As1 Bi1 I2 S2 (Pmc21) | PBE+D3 | mh* (harmonic average over directions): 0.606 m_0
ordered SrSe0.25S0.75 (Pm-3m) | DFT (PBE) | mh* (harmonic average over directions): 0.496 m_0 | shear modulus (VRH average): 30.96 GPa | Hill Young's modulus EH: 76.05 GPa | highest phonon frequency at q = 0 for the cell used in the calculation: 193.4 cm-1 | excess enthalpy over a mechanical mixture of Fm-3m SrS and Fm-3m SrSe: 11.13 meV atom⁻¹ | polycrystalline Poisson's ratio ν (Hill average): 0.228
Pt1 S4 Sn1 (P2/m), two-dimensional structure, 2 layers | PBE+D3(BJ) | mh* (harmonic average over directions): 0.853 m_0
ZnIn2Te4 (I-4) | DFT (PBE) | mh* (harmonic average over directions): 0.197 m_0
alpha-GeSe (Pnma), two-dimensional structure, 4 layers | rVV10 | mh* (harmonic average over directions): 0.320 m_0
ordered NaTa0.5Nb0.5O3 (R3) | DFT (PBEsol) (remark: doubtful) | mh* (harmonic average over directions): 4.233 m_0
ordered LiTa0.5Nb0.5O3 (R-3) | AM05 | mh* (harmonic average over directions): 1.792 m_0
ordered Ga0.5Al0.5As0.5Sb0.5 (Cm) | DFT (PBE) | mh* (harmonic average over directions): 0.107 m_0 | shear modulus (VRH average): 32.98 GPa | Hill Young's modulus EH: 82.29 GPa | polycrystalline Poisson's ratio ν (Hill average): 0.248 | empirical-model Hv: 4.980 GPa
Al1 Ga1 S3 (R3c) | DFT (PBE) | mh* (harmonic average over directions): 0.635 m_0
ordered Mg0.25Cd0.25Zn0.5O (Pm) | DFT (PBE) | mh* (harmonic average over directions): 0.526 m_0 | shear modulus (VRH average): 34.15 GPa | Hill Young's modulus EH: 93.15 GPa | highest phonon frequency at q = 0 for the cell used in the calculation: 525.6 cm-1 | excess enthalpy over a mechanical mixture of Pmc21 CdZnO2 and Pmc21 MgZnO2: 19.39 meV atom⁻¹
ordered In0.5Ga0.5S (R3m), two-dimensional structure, 1 layer | DFT-LDA | mh* (harmonic average over directions): 3.489 m_0
ordered MoS1.5Se0.5 (Cm), two-dimensional structure, 2 layers | rev-vdW-DF2 | mh* (harmonic average over directions): 1.334 m_0
Al2 As1 Ga1 Sb2 (Imm2) | rSCAN | mh* (harmonic average over directions): 0.159 m_0
Hf2 S6 Ti1 (C2/m), two-dimensional structure, 1 layer | r²SCAN+D3(BJ) | mh* (harmonic average over directions): 0.239 m_0
Zn2Cd2TeSe2S (P2) | DFT (PBEsol) | mh* (harmonic average over directions): 0.173 m_0 | excess enthalpy over a mechanical mixture of P-42m Zn4TeSe2S and P-42m Cd4TeSe2S: 11.89 meV atom⁻¹
ordered Hf0.5Zr0.5Ge0.5Si0.5O4 (I-4) | DFT (PBEsol) (remark: doubtful) | mh* (harmonic average over directions): 1.481 m_0
Ge1 S1 Se1 (Ima2) | PBE+D3(BJ) | mh* (harmonic average over directions): 1.782 m_0 | excess enthalpy over a mechanical mixture of Ibam GeSe2 and Ibam GeS2: 3.809 meV atom⁻¹
Al1 Ga5 Sb6 (C222) | DFT (r2SCAN) | mh* (harmonic average over directions): 0.083 m_0
Br4 Hf1 (P2/c) | r²SCAN+D3(BJ) (remark: doubtful) | mh* (harmonic average over directions): 1.225 m_0
ordered AlAs0.2Sb0.3P0.5 (Pm) | DFT (PBE) | mh* (harmonic average over directions): 0.294 m_0
orthorhombic GeS (Pnma), two-dimensional structure, 4 layers | DFT-LDA (remark: doubtful) | mh* (harmonic average over directions): 2.320 m_0
Ge2 O4 Sn1 Zn1 (Pmm2) | mBJ | mh* (harmonic average over directions): 1.116 m_0
In2Ga2Te3S (R3m) | PBE+D3(BJ) | mh* (harmonic average over directions): 0.338 m_0 | shear modulus (VRH average): 16.10 GPa | Hill Young's modulus EH: 40.41 GPa | C11: 62.59 GPa | C12: 22.01 GPa | C13: 12.98 GPa
ordered SnS1.4Se0.6 (Cm), two-dimensional structure, 1 layer | PBE+D3(BJ) | mh* (harmonic average over directions): 0.385 m_0
Mg5ZnCdSe7 (Imm2) | DFT (PBEsol) (remark: doubtful: the gap is so narrow that the bands may be inverted) | mh* (harmonic average over directions): 0.491 m_0
ordered SrTe0.25Se0.75 (Pm-3m) | DFT (PBEsol) | mh* (harmonic average over directions): 0.365 m_0 | shear modulus (VRH average): 26.78 GPa | Hill Young's modulus EH: 66.32 GPa | highest phonon frequency at q = 0 for the cell used in the calculation: 168.7 cm-1 | excess enthalpy over a mechanical mixture of Fm-3m SrTe and Fm-3m SrSe: 32.02 meV atom⁻¹ | polycrystalline Poisson's ratio ν (Hill average): 0.238
ordered In0.8Al0.2As0.4P0.4Sb0.2 (C2) | DFT (PBEsol) | mh* (harmonic average over directions): 0.071 m_0 | excess enthalpy over a mechanical mixture of I-4 In4AlP4Sb and I-4 In4AlAs4Sb: 1.324 meV atom⁻¹
In2BrI (Amm2) | rev-vdW-DF2 | mh* (harmonic average over directions): 0.313 m_0
Al2 In1 O6 Sc1 (Cm) | optB88-vdW | mh* (harmonic average over directions): 2.176 m_0
Bi1 Fe1 O6 Sb1 Sc1 (R3) | DFT-LDA | mh* (harmonic average over directions): 4.606 m_0 | max. atomic spin moment ms: 4.051 μ_B | excess enthalpy over a mechanical mixture of R3 Bi2ScFeO6 and R3 Sb2ScFeO6: -6.533 meV atom⁻¹
N4 Te1 Zn3 (Pmn21) | DFT (PBEsol) | mh* (harmonic average over directions): 0.201 m_0
ordered Sn0.5Ge0.5Bi2Te4 (C2/m) | GLLB-SC | mh* (harmonic average over directions): 0.108 m_0